{"compound": "zinc-blende Si0.5Ge0.5", "system": "Ir_Si, chemically ordered alloy, total spin moment of 1 μ_B in the 0 charge state and 0 μ_B in the -1 charge state", "method": "DD-r²SCAN", "remark": "the same atoms are lower as another defect; the spin is unsure", "acceptor level (0/1-) above E_v [eV]": 0.86, "acceptor level (0/1-) below E_c [eV]": 0.23}
{"compound": "TaB2", "space_group": "P6/mmm", "system": "vacancy-assisted beryllium migration, substitutional on the Ta site, paired with V_Ta", "method": "r²SCAN", "remark": "this method missed its lab check; the ideal crystal is unstable in this method", "activation energy of diffusion at a fixed vacancy concentration [eV]": 4.88}
{"compound": "amorphous mixed oxide of indium, gallium and zinc in the atomic proportions 1:4:1", "system": "Ga atom (bonded to 4 O; to 5 O without the defect; 2.22 Å from the defect) at interstitial H (charge -1; as H on metal; nearest metals In at 1.8 Å, Ga at 2.2 Å, Ga at 2.5 Å, Ga at 2.7 Å and In at 2.8 Å)", "method": "LAK on r²SCAN geometries", "remark": "such values missed their lab check; a learned potential made the glass; usually not the lowest form at this charge; includes a lasting rearrangement of the glass", "⁷¹Ga quadrupole coupling C_Q (eQV_zz/h) [MHz]": 16.6}
{"compound": "amorphous mixed oxide of indium, gallium and zinc in the atomic proportions 2:1:1", "system": "Zn atom (neighbours O at 1.88, 2.05, 2.07 and 2.41 Å; H at 1.80 Å; nearest metal In at 2.83 Å; 1.8 Å from the defect) at an O vacancy holding one H (charge -1; as H on metal; the missing O was bonded to 1 Ga and 2 Zn; nearest metals Zn at 1.6 Å, Ga at 1.6 Å, Zn at 2.6 Å, Zn at 2.7 Å and Zn at 3.4 Å)", "method": "r²SCAN", "remark": "such values missed their lab check; a learned potential made the glass; it may ionize in a larger cell; metals trap two of the electrons, and in HSE06 such forms are almost never as stable as charge +1", "⁶⁷Zn quadrupolar coupling constant C_Q [MHz]": 31.9, "η (EFG)": 0.44}
{"compound": "perovskite BaTiO3 where K substitutes for 1 Ba and Ta substitutes for 1 Ti, per 8 formula units", "system": "one quasirandom supercell, unstressed, monoclinic Cm, pseudocubic a ≤ b ≤ c, single domain at T = 0 K under constant strain", "method": "r²SCAN+rVV10 with PBEsol's Born charges and ε∞", "remark": "this method missed its lab check; the cell is polar, so this may be a frozen ferroelectric's response", "directionally averaged static relative permittivity ε_r": 51.7, "ε_a(0)": 53.4, "total (electronic + ionic) dielectric constant along b": 53.4, "c-axis static dielectric constant": 48.3}
{"compound": "single oxygen vacancy with an added NH unit near the amorphous HfO2/amorphous InGaZn4O7 heterointerface", "system": "distance from interface 1 into the amorphous InGaZn4O7: 0.6 Å", "method": "TASK", "remark": "one site in one model; a metastable level in HSE06; the glass itself may hold the carrier; the passivant doesn't stay bonded at the defect; includes a wider rearrangement of the stack; an unsure charge correction; its depth differs with its charge; the same calculation in HSE06 missed its lab check", "trap energy E_T − E_V for the +6/+5 transition, with respect to the a-InGaZn4O7 valence band [eV]": 1.57}
{"compound": "a 4-atom Rh cluster on bare monoclinic ZrO2(-111)", "system": "lowest form found, unreacted with the surface", "method": "r²SCAN+rVV10", "remark": "this method missed its lab check; rests on an intact structure that is metastable against reacting with the surface", "binding energy per atom relative to isolated adatoms (positive = bound) [eV]": 1.01, "single-atom removal energy, referenced to an isolated adatom on the surface [eV]": 1.69}
{"compound": "amorphous GeS2", "system": "reaction S-S + H2O → S-OH + H-S of one molecule with one S-S bond, at the bond with the lowest transition state found", "method": "rev-vdW-DF2 on r²SCAN+rVV10 geometries", "remark": "barely checked against measurements; a learned potential made the glass; probably about 0.2 eV too low, to judge by coupled cluster on molecules", "activation barrier ΔE‡ referenced to the molecule's most stable precursor state at the bond [eV]": 1.99}
{"compound": "a-InZnO (In:Zn = 1:2)", "system": "Zn atom (bonded to 4 O; 3.43 Å from the defect) at interstitial H (charge -1; as a hydroxyl; nearest metals Zn at 2.5 Å, Zn at 2.7 Å, In at 2.8 Å, Zn at 2.8 Å and In at 3.1 Å)", "method": "r²SCAN", "remark": "such values missed their lab check; a learned potential made the glass; it may ionize in a larger cell; metals trap two of the electrons, and in HSE06 such forms are almost never as stable as charge +1; includes a lasting rearrangement of the glass", "⁶⁷Zn quadrupolar coupling constant C_Q [MHz]": 21.4, "η (EFG)": 0.46}
{"compound": "Ti5Si3", "space_group": "P63/mcm", "system": "Cd_Si", "method": "PBEsol on r²SCAN geometries", "remark": "not checked against measurements", "Cd impurity formation energy, referenced to bulk Cd and bulk Si [eV]": 3.01}
{"compound": "2H-MoTe2 (P63/mmc) with Nb on 12.5% of the Mo sites (1.6×10²¹ cm⁻³)", "system": "bulk layered crystal, periodic array of neutral dopants, at the undoped r2SCAN+rVV10 lattice, no spin-orbit coupling", "method": "LAK on r²SCAN+rVV10 geometries", "remark": "not checked against measurements", "exchange splitting of the valence band maximum (minority minus majority spin) [eV]": 0.097}
{"compound": "reaction RhCp(CO)2* + H* → Rh(CO)2* + CpH* on Rh(211) precovered with 11.2 H per nm²", "system": "supercell area of 1.78 nm²", "method": "harmonic transition-state theory on RPBE//rev-vdW-DF2", "remark": "an adsorbate's ring lies on the surface, and has nearly left its metal; the barrier may be too low, as DFT didn't follow the whole path; DFT didn't follow the whole path; may be too fast, as any rise to the separated fragments isn't counted", "lg(k_f/s⁻¹) at 200 °C, site-normalised, unit coverages": 5.2, "lg(k_f/s⁻¹) at 300 °C, site-normalised, unit coverages": 6.6, "lg(k_f/s⁻¹) at 400 °C, site-normalised, unit coverages": 7.6}
{"compound": "Si", "system": "Te_Si–S_Si, lowest-energy configuration for each charge state", "method": "HSE06", "remark": "a charge isn't stable at this strain", "ΔE_f at +2% biaxial strain in the (001) plane, lowest-energy defect orientation, q = 0 [meV]": -328, "ΔE_form (+1% strain, uniaxial stress ∥ [110], q = 0, most stable orientation) [meV]": -58}
{"compound": "nitrogen vacancy with an added oxygen atom near the interface of Si3N4 deposited on the polar faces of GaN", "system": "1.5 Å inside the a-Si3N4 layer, measured from interface 1 with the Ga-face (0001) of GaN", "method": "r²SCAN", "remark": "one site in one model; one charge is only metastable; the defect moves or rebonds away from this site; the same calculation in HSE06 missed its lab check", "E(+1/0) − E_V, with E_V of GaN [eV]": 2.50}
{"compound": "loss of one H atom from adsorbed Ir(CH2CHCH2)(CO)3 to the Ir(211) surface, leaving Ir(CH2CCH2)(CO)3* and H*, at a NH precoverage of 7.7 per nm²", "system": "supercell area of 1.82 nm²", "method": "harmonic transition-state theory on rev-vdW-DF2", "remark": "this method missed its lab check on clean surfaces' barriers; an adsorbed state may be short-lived; it may split as it lands; the barrier may be far too high, as the path may not begin at the reactant's lowest pose; may be too fast, as any rise to the separated fragments isn't counted", "log10(k_1/s⁻¹), forward step, T = 200 °C": 8.0, "log10(k_1/s⁻¹), forward step, T = 300 °C": 8.9, "log10(k_1/s⁻¹), forward step, T = 400 °C": 9.5}
{"compound": "Ni atom dissolved interstitially in amorphous Y2Si2O7", "system": "charge state +1, averaged over the lowest-energy site in each cell", "method": "r²SCAN", "remark": "a learned potential made the glass", "q_Bader(Ni) [e]": 0.69, "M_tot [μB]": 1}